DFT results

Si, substitutional zinc paired with substitutional aluminum (Zn_Si–Al_Si), charge -1
functional: r2SCAN
remark: such values missed their lab check; one k-point can split like atoms by about 0.3 eV; the frozen core may make Si's shifts 10 to 20% too large
initial-state contribution to the Si 2p XPS binding-energy shift from the pristine crystal, averaged over 2 atoms 4.9 Å from the defect centre: -0.12 eV
initial-state Si 2p BE shift vs. pristine bulk (one atom, 5.0 Å from defect center): -0.16 eV